Calculations on Au on Ti's site in tetragonal BaTiO3 (P4mm) with HSE06 (remark: the perfect host is probably unstable at 0 K) yield a shortest Au–O separation, defect charge -3 of 2.23 Å and an Au displacement from the ideal lattice site, charge state -3 of 0.10 Å.

Calculations on an O vacancy holding one H (charge 0; as H on metal; the missing O was bonded to 3 Ga; nearest metals Ga at 2.1 Å, Ga at 2.3 Å, Ga at 2.5 Å, Ga at 3.2 Å and In at 3.4 Å) in amorphous In-Ga oxide (In:Ga = 1:5) with HSE06 on r2SCAN geometries (remark: not checked against measurements; a learned potential made the glass; this form is never the stable one in HSE06) yield a standard deviation σ of the entire In, Ga and H hyperfine pattern in ESR of 110.6 mT, a root-mean-square width of the entire electron spin resonance spectrum arising from indium, gallium and hydrogen hyperfine interactions (neglecting the nucleus that broadens it most) of 12.7 mT and a PR_spin (fraction of cell, ≈180 atoms) of 0.028.